* gaseous PdCp(allyl)⁺, doublet, cation of: (allyl)(cyclopentadienyl)palladium: ωB97X-D3(BJ) shortest Pd–C bond length (central atom to ligand) 2.139 Å, longest center-to-ligand Pd–C distance 2.294 Å, Cp-Pd-allyl angle 168 degrees
* H-capped silicon (100)-(2×1) surface, one H on each atom of the dimers, bis(cyclopentadienyl)dihydridomolybdenum adsorbed, surface cell area 1.18 nm²: transition-state theory on r2SCAN+rVV10 (remark: not checked against measurements) base-10 logarithm of the rate constant for desorption of the intact molecule in s⁻¹ at 150 °C 12.3
* amorphous In-Ga-Zn-O (In:Ga:Zn = 2:1:1), O atom (bonded to 1 Ga and 2 Zn; 3.32 Å from the defect) at interstitial H (charge -1; as H on metal; nearest metals In at 1.8 Å, Ga at 2.4 Å, In at 2.6 Å, In at 3.2 Å and Zn at 3.4 Å): LAK on r2SCAN geometries (remark: such values missed their lab check; a learned potential made the glass; usually not the lowest form at this charge; includes a lasting rearrangement of the glass) electric quadrupole coupling constant C_Q of the O-17 nucleus 5.00 MHz
* Ba-doped, O-deficient tetragonal ZrO₂ (P42/nmc) with Ba on 3.12% of cation sites and compensating vacancies on 1.56% of O sites, epitaxial constraint: polar phase (111), biaxial strain 0%, orientation of lowest energy for this phase, 1 SQS, Zr₃₁BaO₆₃: PBEsol (remark: the same calculation in r2SCAN+rVV10 missed its lab check) total energy difference with respect to the Pca2_1 ferroelectric film 24.1 meV per formula unit
* amorphous indium gallium oxide (In:Ga = 2:1 in atomic ratio) with interstitial oxygen, charge 0, as a peroxide ion, with O bonded to In at 2.18 Å, In at 2.23 Å, In at 2.26 Å, and O bonded to In at 2.17 Å, In at 2.43 Å, In at 2.56 Å: r2SCAN (remark: a learned potential made the glass) O–O bond length 1.534 Å, highest harmonic vibrational frequency of the defect atoms (host fixed) 804 cm^-1, average partial charge of that oxygen from Bader analysis -0.73 e
* vacancy-compensated Gd-doped Pca2₁ ZrO₂, Gd on 6.25% of cation sites and vacancies on 1.56% of O sites, epitaxial constraint: polar phase (111), biaxial strain -1%, orientation of lowest energy for this phase, 1 SQS, Zr₃₀Gd₂O₆₃: r2SCAN+rVV10 (remark: not checked against measurements; 4f levels left out) calculated E_gap (counting any defect levels) 3.97 eV
* C49 HfGe₂, r²SCAN geometry, c < a < b setting: r2SCAN + Boltzmann transport with a constant mean free path (remark: not checked against measurements) orbital contribution to the transverse MR ratio (3-axis avg., B·λ = 100 T·nm) 3.1 %, orbital contribution to the transverse MR ratio (3-axis avg., B·λ = 1000 T·nm) 74 %, ordinary (orbital) longitudinal magnetoresistance averaged over three axes at a field–mean-free-path product of 100 T nm 2.1 %, ordinary (orbital) longitudinal magnetoresistance averaged over three axes at a field–mean-free-path product of 1000 T nm 38 %
* Ge, substitutional N dopant next to F at an interstitial site (N_{Ge}–Fᵢ), at the measured lattice, charge 0, atom: F with 1 Ge at 1.80 Å, part of the defect: r2SCAN ΔSCF (remark: such values missed their lab check, which had only other elements; one k-point can split like atoms by about 0.3 eV) F 1s BE shift referenced to the F_i defect with charge -1 2.19 eV, initial-state contribution to the F 1s core-level shift relative to interstitial F in charge state -1 1.67 eV, final-state component of the F 1s CLS (vs. F_i with q = -1) 0.52 eV
* AlCl₃ on mixed F/NH-terminated β-Si₃N₄(0001), 6.0 F and 6.0 NH per nm², molecularly adsorbed at 0.67 per nm²: r2SCAN+rVV10 adsorption-induced deformation energy of the surface 0.18 eV, adsorbate strain energy (distortion/interaction analysis) 0.21 eV, interaction energy of the deformed adsorbate and surface -1.47 eV, adsorption energy contribution from nonlocal vdW correlation -0.31 eV, change in vibrational zero-point energy (ZPE) due to adsorption 0.03 eV, maximum harmonic frequency of the adsorbate 587 cm^-1
* the reaction Ru(cyclo[CH2CHCHCHCHCH])(CO)3* → Ru(CO)3* + cyclo[CH2CHCHCHCHCH]* on Al-terminated RuAl(100): optB88-vdW//rev-vdW-DF2 (remark: the same calculation in rev-vdW-DF2 missed its lab check) reaction barrier measured from the adsorbed reactant 0.06 eV
* process GeH₂F(g) + e⁻ → GeH₂(g) + F⁺(g) + 2e⁻: r2SCAN-D4//ωB97X-D3(BJ) (remark: not checked against measurements) thermodynamic threshold energy at 0 K 21.94 eV
* BaGe (Cmcm), r²SCAN geometry, c < a < b setting: PBEsol + Boltzmann transport with a constant relaxation time (remark: the same calculation in r2SCAN missed its lab check on Hall coefficients for a constant mean free path; the mean Hall coefficient's sign depends on the scattering that is assumed; so anisotropic that a polycrystal's value can lie far from the mean) ordinary Hall effect (OHE) coefficient in a weak a-axis magnetic field at 295 K (negative for electrons) -22.7 ×10⁻¹⁰ m³/C, low-field ordinary Hall constant at 295 K for a field applied along the b direction (positive if hole-like) 7.27 ×10⁻¹⁰ m³/C, 295 K low-field ordinary Hall coefficient (B along c, electrons negative, holes positive) -15.6 ×10⁻¹⁰ m³/C, ordinary RH at 295 K (low-field limit, directional average, negative if electron-like) -10.3 ×10⁻¹⁰ m³/C
* zincblende Al₀.₇₅Sc₀.₂₅N with 12.5% Lu cation substitution, σ = 0, single SQS configuration, Al₃₀Sc₁₂Lu₆N₄₈: LDA (remark: the same calculation in HSE06 missed its lab check) calculated E_gap (counting any defect levels) 2.63 eV
* InGaZnO₄ (amorphous), Ga atom (bonded to 5 O; 2.62 Å from the defect) at interstitial H (charge +1; as a hydroxyl; nearest metals Zn at 2.2 Å, In at 2.5 Å, In at 2.6 Å, Ga at 2.6 Å and In at 2.7 Å): LAK on r2SCAN geometries (remark: such values missed their lab check; a learned potential made the glass) ⁷¹Ga quadrupolar coupling constant C_Q 19.1 MHz
* amorphous In-Ga-Zn oxide (In:Ga:Zn = 1:3:6), O atom (bonded to 1 In, 1 Ga and 1 Zn; 2.25 Å from the defect) at interstitial H (charge +1; as a hydroxyl; nearest metals Zn at 2.5 Å, Zn at 2.5 Å, In at 2.7 Å, Ga at 2.9 Å and Zn at 3.0 Å): HSE06 on r2SCAN geometries (remark: such values missed their lab check; a learned potential made the glass; the structure isn't a minimum in HSE06) electric quadrupole coupling constant C_Q of the O-17 nucleus 4.22 MHz
* CdS (P63mc), slip by 1/3[1-100] on (0001), in the glide set, under 3% tensile strain along the plane's normal, counting the work against that constant stress: HSE06 on r2SCAN geometries (remark: not checked against measurements) unstable stacking fault energy γ_usf with relaxation only normal to the slip plane 520 mJ/m², generalised stacking fault energy at complete slip, with relaxation restricted to the normal direction 11.8 mJ/m²
* amorphous TiO₂ with 4.1 OH/nm², tricarbonyl(trimethylenemethane)ruthenium adsorbed on a full inhibitor layer of acetic acid (bound by AcOH + OH* → C2H3O2* + H2O; 4.1 per nm²), surface cell area 1.46 nm²: rev-vdW-DF2//r2SCAN+rVV10 (remark: not checked against measurements; one patch of a glass that a learned potential made) adsorption energy of the intact molecule, negative when bound -0.68 eV
* CH₃CH₂CH₂CH₂* → CH₃CH₂CH₂CH* + H* step on ruthenium/silicon-terminated CsCl-type RuSi(110): RPBE//rev-vdW-DF2 reaction barrier measured from the adsorbed reactant 0.92 eV
* surface reaction Al(CH₃)₂BrCl* + ScBr₂* ⟶ Al(CH₃)BrCl* + Sc(CH₃)Br₂* on the Al/Sc-terminated Al₃Sc(111) slab: rev-vdW-DF2 (remark: this method missed its lab check; the saddle is only one stage's, and another may be higher; DFT didn't follow the whole path) activation barrier with respect to the separately adsorbed reactants 1.00 eV
* O vacancy with added F near the interface of SiO2 on the polar faces of GaN, a-SiO₂/GaN(0001) Ga-face, interface 1, 0.7 Å into the a-SiO₂: r2SCAN (remark: one site in one model; the same calculation in HSE06 missed its lab check) Et − Ev (+1/0), GaN 2.21 eV
* gas-phase dissociative ionization e⁻ + InMe2I → InMe2 + I⁺ + 2 e⁻: ωB97M-V//ωB97X-D3(BJ) (remark: not checked against measurements) thermodynamic threshold energy at 0 K 13.46 eV
* gas-phase reaction MoOF4 + C6H5OH → Mo(OC6H5)(OH)F4, second reactant: a molecular model of a phenolic hydroxyl; surface modeled: an oxidised carbon mask, or a resist: transition-state theory with Eckart tunneling on r2SCAN-D4//ωB97X-D3(BJ) (ωB97X-V for some structures) (remark: not checked against measurements) log10 of the high-pressure-limit rate constant (cm³ molecule⁻¹ s⁻¹) at 100 °C -24.1, log10 of the high-pressure-limit rate constant (cm³ molecule⁻¹ s⁻¹) at 200 °C -22.3, log10 of the high-pressure-limit rate constant (cm³ molecule⁻¹ s⁻¹) at 300 °C -21.1, log10 of the high-pressure-limit rate constant (cm³ molecule⁻¹ s⁻¹) at 400 °C -20.2
* amorphous In-Ga-Zn-O (In:Ga:Zn = 3:2:1), O atom (bonded to 1 In, 2 Ga and 1 Zn; to 2 Ga and 1 Zn without the defect; 3.49 Å from the defect) at an O vacancy (charge +2; the missing O was bonded to 2 In, 1 Ga and 1 Zn; nearest metals Zn at 2.5 Å, In at 2.8 Å, Ga at 2.8 Å, In at 3.3 Å and In at 3.5 Å): LAK on r2SCAN geometries (remark: such values missed their lab check; a learned potential made the glass; includes a lasting rearrangement of the glass) electric quadrupole coupling constant C_Q of the O-17 nucleus 1.27 MHz
* HfIrSn (P6̄2m), cell and coordinates from the r²SCAN meta-GGA: PBEsol + Boltzmann transport with a constant relaxation time (remark: the same calculation in r2SCAN missed its lab check on Hall coefficients for a constant mean free path; so anisotropic that a polycrystal's value can lie far from the mean; numerically unsure, as it hardly conducts in one direction) ordinary Hall effect (OHE) coefficient in a weak a-axis magnetic field at 295 K (negative for electrons) 10.4 ×10⁻¹⁰ m³/C, 295 K low-field ordinary Hall coefficient (B along c, electrons negative, holes positive) -2.17 ×10⁻¹⁰ m³/C, ordinary RH at 295 K (low-field limit, directional average, negative if electron-like) 6.21 ×10⁻¹⁰ m³/C